Computed values

At the r2SCAN+rVV10 level, SnOS (P4/nmm, No. 129) shows a D(E) averaged from about 0.2 eV below to about 0.2 eV above E$_F$ of 0.398 states/eV per atom.

According to revPBE, Ir$_3$Zr$_2$Li$_3$B (R3m, No. 160) (-0.75% uniaxial deformation along [0001]) has a D(E) averaged from about 0.2 eV below to about 0.2 eV above E$_F$ of 0.576 states/eV per atom.

At the PBE level, NbZrHfN$_3$ (Imm2, No. 44) ((100) in-plane biaxial strain of +2.25%) shows a D(E) averaged from about 0.2 eV below to about 0.2 eV above E$_F$ of 0.370 states/eV per atom, an E$_{strain}$ of 17.94 meV atom⁻¹ and an average in-plane stress (σ$_{xx}$ + σ$_{yy}$)/2 (tensile > 0) of 10.73 GPa.

According to PBEsol, tetragonal lanthanum dicarbide (I4/mmm, No. 139) (+1.6% uniaxial deformation along [001]) has a D(E) averaged from about 0.2 eV below to about 0.2 eV above E$_F$ of 0.341 states/eV per atom, an avg. Fermi velocity v$_F$ of 7.325 10⁵ m/s, an E$_{strain}$ of 4.168 meV atom⁻¹ and a uniaxial stress (tension positive) of 5.320 GPa.

At the LDA level, Sn2GeC (P-4m2) (at 2 GPa) shows a D(E) averaged from about 0.2 eV below to about 0.2 eV above E$_F$ of 0.122 states/eV per atom.

According to WC, BaLaFe2O6 (Fm-3m) (-1% uniaxial strain along [111]) has a D(E) averaged from about 0.2 eV below to about 0.2 eV above E$_F$ of 0.315 states/eV per atom, a DOS spin polarization near E$_F$ of -42.21 % and a maximum site-projected spin moment of 2.873 μB.

According to PBE, Ti$_3$NbC$_4$ (R$\bar{3}$m, No. 166) has a D(E) averaged from about 0.2 eV below to about 0.2 eV above E$_F$ of 0.245 states/eV per atom.

At the r2SCAN+D3(BJ) level, indium nitride (P$\bar{6}$m2, No. 187) (WC-type before relaxation) shows a D(E) averaged from about 0.2 eV below to about 0.2 eV above E$_F$ of 0.087 states/eV per atom.

At the PBE level, Sc2TaNbAg4 (Pmm2) shows a D(E) averaged from about 0.2 eV below to about 0.2 eV above E$_F$ of 1.142 states/eV per atom.

According to PBE, W$_3$Mo (Fm$\bar{3}$m, No. 225) ((001) in-plane biaxial strain of +1%) (remark: doubtful: the k-mesh, or the interpolation on it, may be too coarse) has a D(E) averaged from about 0.2 eV below to about 0.2 eV above E$_F$ of 0.513 states/eV per atom and an avg. Fermi velocity v$_F$ of 5.324 10⁵ m/s.

At the r2SCAN level, CrBiKO$_3$ (Imm2, No. 44) shows a D(E) averaged from about 0.2 eV below to about 0.2 eV above E$_F$ of 0.268 states/eV per atom, a DOS spin polarization near E$_F$ of 25.81 % and a maximum site-projected spin moment of 2.441 μB.

At the PBE level, WHfN$_2$ (P$\bar{6}$m2, No. 187) (cell parameters taken from TiWN$_2$) shows a D(E) averaged from about 0.2 eV below to about 0.2 eV above E$_F$ of 0.206 states/eV per atom and an avg. Fermi velocity v$_F$ of 3.122 10⁵ m/s.

At the PBE level, Al$_3$Ru$_2$Ti$_3$ (Pmm2, No. 25) (+0.8% uniaxial deformation along [100]) shows a D(E) averaged from about 0.2 eV below to about 0.2 eV above E$_F$ of 0.820 states/eV per atom, a DOS spin polarization near E$_F$ of -3.87 %, a maximum site-projected spin moment of 0.276 μB, an E$_{strain}$ of 0.347 meV atom⁻¹ and a uniaxial stress (tension positive) of 0.824 GPa.

According to LAK, RuPtNi₂Ge₄ (ruthenium platinum nickel germanide) (#6) has a D(E) averaged from about 0.2 eV below to about 0.2 eV above E$_F$ of 0.308 states/eV per atom.

According to PBEsol, AlPtMo$_6$ (Pm$\bar{3}$, No. 200) (-3% uniaxial deformation along [110]) has a D(E) averaged from about 0.2 eV below to about 0.2 eV above E$_F$ of 0.526 states/eV per atom, an E$_{strain}$ of 13.82 meV atom⁻¹ and a uniaxial stress (tension positive) of -9.797 GPa.

According to r2SCAN+rVV10, platinum ditelluride (P$\bar{3}$m1, No. 164) (under 4.5 GPa) has a D(E) averaged from about 0.2 eV below to about 0.2 eV above E$_F$ of 0.386 states/eV per atom.

At the PBE level, B11 AgTi (P4/nmm, No. 129) (+0.75% uniaxial deformation along [100]) shows a D(E) averaged from about 0.2 eV below to about 0.2 eV above E$_F$ of 0.435 states/eV per atom and an avg. Fermi velocity v$_F$ of 4.190 10⁵ m/s.

At the GFN1-xTB (tight binding) level, GeSi4C4Sn (P3m1) (+2% biaxial strain in the (10-10) plane, other dimensions held) shows a D(E) averaged from about 0.2 eV below to about 0.2 eV above E$_F$ of 0.195 states/eV per atom, an E$_{strain}$ of 12.72 meV atom⁻¹ and an average in-plane stress (σ$_{xx}$ + σ$_{yy}$)/2 (tensile > 0) of 6.689 GPa.

At the optB88-vdW level, Sc6MgCdC2 (Fm-3m) (+3% biaxial strain in the (001) plane, other dimensions held) shows a D(E) averaged from about 0.2 eV below to about 0.2 eV above E$_F$ of 1.274 states/eV per atom.

At the WC level, fluorite-type lutetium dihydride ((111) in-plane biaxial strain of +0.5%) shows a D(E) averaged from about 0.2 eV below to about 0.2 eV above E$_F$ of 0.194 states/eV per atom and an avg. Fermi velocity v$_F$ of 7.142 10⁵ m/s.

According to PBE, Nb$_2$PbBaO$_6$ (P4/mmm, No. 123) has a D(E) averaged from about 0.2 eV below to about 0.2 eV above E$_F$ of 0.288 states/eV per atom.

According to PBE+U, Pb2TiMnO6 (P4/mmm) has a D(E) averaged from about 0.2 eV below to about 0.2 eV above E$_F$ of 0.160 states/eV per atom, a DOS spin polarization near E$_F$ of 64.18 % and a maximum site-projected spin moment of 3.170 μB.

According to LDA, CsCl-type ruthenium aluminide has a D(E) averaged from about 0.2 eV below to about 0.2 eV above E$_F$ of 0.772 states/eV per atom and an avg. Fermi velocity v$_F$ of 5.704 10⁵ m/s.

According to WC, GaInBAs$_3$ (P3m1, No. 156) has a D(E) averaged from about 0.2 eV below to about 0.2 eV above E$_F$ of 0.055 states/eV per atom.